Calculated properties

harmonic transition-state theory on r2SCAN+rVV10//rev-vdW-DF2 gives the reaction NH3* → NH2* + H* on Mo(321) precovered with 14.4 NH per nm² (1.11 nm² cell) (remark: the same calculation in rev-vdW-DF2 missed its lab check on clean surfaces' barriers; the search may have missed a lower arrangement of the layer) a base-10 logarithm of the forward reaction rate constant in s⁻¹ at 200 °C of 9.2, a base-10 logarithm of the forward reaction rate constant in s⁻¹ at 300 °C of 9.8, a base-10 logarithm of the forward reaction rate constant in s⁻¹ at 400 °C of 10.1 and a log10 of the reverse rate coefficient in s⁻¹ per surface site at 300 °C, for unit coverages of the reacting species of -3.4.
harmonic transition-state theory on r2SCAN+rVV10//rev-vdW-DF2 gives the dissociation of SiH3Cl* into SiH3* and Cl* on the Si-terminated C54 TiSi2(111) surface precovered with 15.4 F atoms/nm² (supercell area of 1.36 nm²) (remark: the same calculation in rev-vdW-DF2 missed its lab check on clean surfaces' barriers; the surface itself rearranges; the layer rearranges into a lower form than its reference; the layer has a lower arrangement that the search missed; the barrier may be too high, as the path starts above the reactants' lowest state; counts from the reactant's rearranged layer; the top may be too high, as its layer is in a higher form than the reactant's; may include a further rebuilding of the surface) a base-10 logarithm of the forward reaction rate constant in s⁻¹ at 200 °C of -11.2, a base-10 logarithm of the forward reaction rate constant in s⁻¹ at 300 °C of -7.3 and a base-10 logarithm of the forward reaction rate constant in s⁻¹ at 400 °C of -4.6.
harmonic transition-state theory on RPBE//rev-vdW-DF2 gives the reaction SiF* → F* + Si* on Rh(100) a base-10 logarithm of the forward reaction rate constant in s⁻¹ at 200 °C of -10.1, a base-10 logarithm of the forward reaction rate constant in s⁻¹ at 300 °C of -6.1, a base-10 logarithm of the forward reaction rate constant in s⁻¹ at 400 °C of -3.2 and a log10 of the reverse rate coefficient in s⁻¹ per surface site at 300 °C, for unit coverages of the reacting species of 7.7.
harmonic transition-state theory on optB88-vdW//rev-vdW-DF2 gives Al(C2H5)3I* → Al(C2H5)3* + I*, Al/Cu-terminated θ-CuAl2(101) (remark: the same calculation in rev-vdW-DF2 missed its lab check on barriers; only an estimate, as no saddle converged) a base-10 logarithm of the forward reaction rate constant in s⁻¹ at 200 °C of 10.9, a base-10 logarithm of the forward reaction rate constant in s⁻¹ at 300 °C of 11.2, a base-10 logarithm of the forward reaction rate constant in s⁻¹ at 400 °C of 11.5 and a log10 of the reverse rate coefficient in s⁻¹ per surface site at 300 °C, for unit coverages of the reacting species of 8.4.
harmonic transition-state theory on RPBE//rev-vdW-DF2 gives the reaction SiH3CH3* → SiH2CH3* + H* on Co/Si-terminated CoSi(100) precovered with 3.4 CO per nm² (1.17 nm² cell) a base-10 logarithm of the forward reaction rate constant in s⁻¹ at 200 °C of 10.8, a base-10 logarithm of the forward reaction rate constant in s⁻¹ at 300 °C of 11.3, a base-10 logarithm of the forward reaction rate constant in s⁻¹ at 400 °C of 11.6, a log10 of the reverse rate coefficient in s⁻¹ per surface site at 300 °C, for unit coverages of the reacting species of 10.0 and a log10 of the probability of reaction per impinging gas molecule at 300 °C, provided the layer does not block it of -0.6.
harmonic transition-state theory on optB88-vdW//rev-vdW-DF2 gives the reaction SiCH3* → CH3* + Si* on Si-terminated TaSi2(10-12) precovered with 11.8 Si per nm² (supercell area of 1.53 nm²) (remark: the same calculation in rev-vdW-DF2 missed its lab check on clean surfaces' barriers; the surface itself rearranges; the barrier may be too high, as the path starts above the reactants' lowest state) a base-10 logarithm of the forward reaction rate constant in s⁻¹ at 200 °C of -5.6, a base-10 logarithm of the forward reaction rate constant in s⁻¹ at 300 °C of -2.4, a base-10 logarithm of the forward reaction rate constant in s⁻¹ at 400 °C of -0.1 and a log10 of the reverse rate coefficient in s⁻¹ per surface site at 300 °C, for unit coverages of the reacting species of -6.9.
harmonic transition-state theory on RPBE//rev-vdW-DF2 gives the formation of BH2* and hfac* from BH2OC(CF3)(CHC(CF3)(O))* on the (0001) facet of Ru (hfac: hexafluoroacetylacetonate) (remark: a lower, chelated state may have been missed) a base-10 logarithm of the forward reaction rate constant in s⁻¹ at 200 °C of 5.0, a base-10 logarithm of the forward reaction rate constant in s⁻¹ at 300 °C of 6.4 and a base-10 logarithm of the forward reaction rate constant in s⁻¹ at 400 °C of 7.4.
harmonic transition-state theory on optB88-vdW//rev-vdW-DF2 gives the reaction HfH(cyclo[CCHCHCHCH])Cp(NH)Cl* → Hf(cyclo[CCHCHCHCH])Cp(NH)Cl* + H* on Hf/N-terminated HfN(100) (remark: the same calculation in rev-vdW-DF2 missed its lab check on barriers; the saddle has no imaginary mode on a rigid slab) a base-10 logarithm of the forward reaction rate constant in s⁻¹ at 200 °C of 2.6, a base-10 logarithm of the forward reaction rate constant in s⁻¹ at 300 °C of 4.3, a base-10 logarithm of the forward reaction rate constant in s⁻¹ at 400 °C of 5.5 and a log10 of the reverse rate coefficient in s⁻¹ per surface site at 300 °C, for unit coverages of the reacting species of 9.7.
harmonic transition-state theory on RPBE//rev-vdW-DF2 gives the reaction IrCp(CO)* → Ir(CO)* + (Cp)* on Ir(100) (remark: an adsorbate's ring lies on the surface, and has nearly left its metal) a base-10 logarithm of the forward reaction rate constant in s⁻¹ at 200 °C of 4.2, a base-10 logarithm of the forward reaction rate constant in s⁻¹ at 300 °C of 5.9 and a base-10 logarithm of the forward reaction rate constant in s⁻¹ at 400 °C of 7.1.
harmonic transition-state theory on optB88-vdW//rev-vdW-DF2 predicts that loss of one H atom from adsorbed CH3NCH2 to the surface, forming CH3NCH* and H*, on Al-terminated Ni2Al3(10-11) (remark: the same calculation in rev-vdW-DF2 missed its lab check on barriers) has a base-10 logarithm of the forward reaction rate constant in s⁻¹ at 200 °C of 7.7, a base-10 logarithm of the forward reaction rate constant in s⁻¹ at 300 °C of 8.8, a base-10 logarithm of the forward reaction rate constant in s⁻¹ at 400 °C of 9.5, a log10 of the reverse rate coefficient in s⁻¹ per surface site at 300 °C, for unit coverages of the reacting species of 6.1 and a reactive sticking coefficient at 300 °C (log10) of 0.0.
harmonic transition-state theory on rev-vdW-DF2 gives chlorine abstraction from adsorbed Al(CH3CH(CH2)CH3)3Cl by the aluminum/ruthenium-terminated (110) face of RuAl to leave Al(CH3CH(CH2)CH3)3 and Cl on the surface (remark: this method missed its lab check on barriers; the barrier may be too low, as DFT didn't follow the whole path) a base-10 logarithm of the forward reaction rate constant in s⁻¹ at 200 °C of 8.3, a base-10 logarithm of the forward reaction rate constant in s⁻¹ at 300 °C of 9.2, a base-10 logarithm of the forward reaction rate constant in s⁻¹ at 400 °C of 9.7 and a log10 of the reverse rate coefficient in s⁻¹ per surface site at 300 °C, for unit coverages of the reacting species of 1.3.
harmonic transition-state theory on r2SCAN+rVV10//rev-vdW-DF2 predicts that the dissociation of adsorbed CH3C(O)CHC(CH2)O into adsorbed CH3CCHC(CH2)O and O on Ni/Si-terminated NiSi(010) (b < a < c setting) (remark: the same calculation in rev-vdW-DF2 missed its lab check on barriers) has a base-10 logarithm of the forward reaction rate constant in s⁻¹ at 200 °C of -2.2, a base-10 logarithm of the forward reaction rate constant in s⁻¹ at 300 °C of 0.5, a base-10 logarithm of the forward reaction rate constant in s⁻¹ at 400 °C of 2.3 and a log10 of the reverse rate coefficient in s⁻¹ per surface site at 300 °C, for unit coverages of the reacting species of -7.1.
harmonic transition-state theory on rev-vdW-DF2 predicts that the H-loss step CH2CCC* → CHCCC* + H* on the ScSi(010) slab (Sc/Si-terminated, bulk cell edges c < a < b) (remark: this method missed its lab check on barriers) has a base-10 logarithm of the forward reaction rate constant in s⁻¹ at 200 °C of 3.2, a base-10 logarithm of the forward reaction rate constant in s⁻¹ at 300 °C of 4.9, a base-10 logarithm of the forward reaction rate constant in s⁻¹ at 400 °C of 6.2 and a log10 of the reverse rate coefficient in s⁻¹ per surface site at 300 °C, for unit coverages of the reacting species of 7.2.
harmonic transition-state theory on RPBE//rev-vdW-DF2 predicts that CCC* → C2* + C* on Ni(111) (remark: the surface itself rearranges) has a base-10 logarithm of the forward reaction rate constant in s⁻¹ at 200 °C of -3.7, a base-10 logarithm of the forward reaction rate constant in s⁻¹ at 300 °C of -0.8 and a base-10 logarithm of the forward reaction rate constant in s⁻¹ at 400 °C of 1.2.
harmonic transition-state theory on rev-vdW-DF2 predicts that adsorbed WCl5 reacting with adsorbed Si to give adsorbed WCl4 plus adsorbed SiCl on the Si-terminated (112) surface of tetragonal WSi2 precovered with 14.5 Si per nm² (supercell area of 1.24 nm²) (remark: this method missed its lab check on clean surfaces' barriers; the barrier may be too high, as the path starts above the reactants' lowest state; the surface itself rearranges; the search may have missed a lower arrangement of the layer; the path may rise further; only an estimate, as no saddle converged; further bonds break past the saddle) has a log10(kf/s⁻¹) at 200 °C, per site at unit coverages of -5.2, a log10(kf/s⁻¹) at 300 °C, per site at unit coverages of -2.1 and a log10(kf/s⁻¹) at 400 °C, per site at unit coverages of 0.1.
harmonic transition-state theory on optB88-vdW//rev-vdW-DF2 gives Ti(CH3)Cl2(ads) → Ti(CH3)Cl(ads) + Cl(ads) on TiN(100) with mixed N/Ti termination (remark: the same calculation in rev-vdW-DF2 missed its lab check on barriers) a base-10 logarithm of the forward reaction rate constant in s⁻¹ at 200 °C of 2.4, a base-10 logarithm of the forward reaction rate constant in s⁻¹ at 300 °C of 4.1, a base-10 logarithm of the forward reaction rate constant in s⁻¹ at 400 °C of 5.4 and a log10 of the reverse rate coefficient in s⁻¹ per surface site at 300 °C, for unit coverages of the reacting species of 9.5.